Calculated properties

Crystal; Space group; Method; Result
sodium potassium fluorosilicate; #216; DFT (r2SCAN); ε_s 4.2
Ga3PTe3; #7; DFT (r2SCAN); minimum vertical gap E_g,dir of the model's initial r²SCAN bands 0.31 eV
ScGaCl4; #13; r2SCAN+D4; formation enthalpy -1.89 eV per atom
Nb2Mo2O11; #12; r2SCAN+D4; formation enthalpy -2.46 eV per atom